Calculated properties

With a collision-limit estimate on PBE0-D3(BJ) with Lindemann falloff, we obtain for the gas-phase reaction Al(acac)Cl2 → Al(CH3C(O)CHC(CH2)O)Cl2 + H (acac: acetylacetonate) (remark: not checked against measurements) a log k upper limit (base 10, k in s⁻¹) at 300 °C and 100 Pa N2 of -17.5.
Calculations on the gas-phase reaction Al(CH3CH(CH2)CH3)Cl2 → Al(CH3CHCH2)Cl2 + CH3 with a collision-limit estimate on PBE0-D3(BJ) with Lindemann falloff (remark: not checked against measurements) yield a log k upper limit (base 10, k in s⁻¹) at 300 °C and 100 Pa N2 of -9.8.
With a collision-limit estimate on r2SCAN-D4//PBE0-D3(BJ) with Lindemann falloff, we obtain for the gas-phase reaction CF3CHCHC(CF3)O → CF3CHCHCO + CF3 (remark: not checked against measurements) a log k upper limit (base 10, k in s⁻¹) at 300 °C and 100 Pa N2 of -5.6.
Calculations on the gas-phase reaction PH3 → PH2 + H with a collision-limit estimate on ωB97M-V//PBE0-D3(BJ) with Lindemann falloff (remark: not checked against measurements) yield a log k upper limit (base 10, k in s⁻¹) at 300 °C and 100 Pa N2 of -20.3.
Calculations on the gas-phase reaction MoOI2 → MoI2 + O with a collision-limit estimate on r2SCAN-D4//PBE0-D3(BJ) with Lindemann falloff (remark: not checked against measurements) yield a log k upper limit (base 10, k in s⁻¹) at 300 °C and 100 Pa N2 of -44.5.
Calculations on the gas-phase reaction SiCl(CH3)3 → SiCl(CH3)2 + CH3 with a collision-limit estimate on ωB97M(2)//PBE0-D3(BJ) with Lindemann falloff (remark: not checked against measurements) yield a log k upper limit (base 10, k in s⁻¹) at 300 °C and 100 Pa N2 of -17.0.
With a collision-limit estimate on CCSD(T)//PBE0-D3(BJ) with Lindemann falloff, we obtain for the gas-phase reaction Al(C2H5)2(CH3O) → Al(C2H5)2 + CH3O (remark: not checked against measurements) a log k upper limit (base 10, k in s⁻¹) at 300 °C and 100 Pa N2 of -25.9.
With transition-state theory on CCSD(T)//PBE0-D3(BJ) with Lindemann falloff, we obtain for the gas-phase reaction Al(acac)I2 → Al(CH3)I2 + CH3C(O)CHCO (acac: acetylacetonate) (remark: the same calculation in ωB97M-V missed its lab check on main-group rates; the saddle lies below the separated products; a bond opens before this saddle, over an unknown barrier) a log k upper limit (base 10, k in s⁻¹) at 300 °C and 100 Pa N2 of -12.6.
With a collision-limit estimate on ωB97M-V//PBE0-D3(BJ) with Lindemann falloff, we obtain for the gas-phase reaction Al(CH3CH(CH2)CH3)Br2 → AlBr2 + CH3CH(CH2)CH3 (remark: not checked against measurements) a log k upper limit (base 10, k in s⁻¹) at 300 °C and 100 Pa N2 of -10.9.
Calculations on the gas-phase reaction Ru(Me-amd)2(CO)2 → Ru(Me-amd)(CO)2 + Me-amd (Me-amd: N,N'-dimethylacetamidinate) with a collision-limit estimate on PBE0-D3(BJ) with Lindemann falloff (remark: not checked against measurements) yield a log k upper limit (base 10, k in s⁻¹) at 300 °C and 100 Pa N2 of -4.6.
With a collision-limit estimate on CCSD(T)//PBE0-D3(BJ) with Lindemann falloff, we obtain for the gas-phase reaction Si(CH3)3(OC(CF3)(CHC(CF3)(O))) → Si(CH3)2(OC(CF3)(CHC(CF3)(O))) + CH3 (remark: not checked against measurements) a log k upper limit (base 10, k in s⁻¹) at 300 °C and 100 Pa N2 of 3.9.
Calculations on the gas-phase reaction CH3CH2OH → CH3CHOH + H with a collision-limit estimate on PBE0-D3(BJ) with Lindemann falloff (remark: not checked against measurements) yield a log k upper limit (base 10, k in s⁻¹) at 300 °C and 100 Pa N2 of -17.0.
Calculations on the gas-phase reaction Al(C2H5)2Br → Al(C2H5)2 + Br with a collision-limit estimate on ωB97M-V//PBE0-D3(BJ) with Lindemann falloff (remark: not checked against measurements) yield a log k upper limit (base 10, k in s⁻¹) at 300 °C and 100 Pa N2 of -23.5.
With a collision-limit estimate on ωB97M(2)//PBE0-D3(BJ) with Lindemann falloff, we obtain for the gas-phase reaction CF3CHO → CF3CO + H (remark: not checked against measurements) a log k upper limit (base 10, k in s⁻¹) at 300 °C and 100 Pa N2 of -18.2.
Calculations on the gas-phase reaction MoCp2Cl2 → MoCpCl2 + Cp with a collision-limit estimate on ωB97M(2)//PBE0-D3(BJ) with Lindemann falloff (remark: not checked against measurements; far from the other functionals; the products need a change of spin) yield a log k upper limit (base 10, k in s⁻¹) at 300 °C and 100 Pa N2 of -5.7.
With a collision-limit estimate on ωB97M-V//PBE0-D3(BJ) with Lindemann falloff, we obtain for the gas-phase reaction Al(acac)Cl2 → AlCl2 + acac (acac: acetylacetonate) (remark: not checked against measurements) a log k upper limit (base 10, k in s⁻¹) at 300 °C and 100 Pa N2 of -32.7.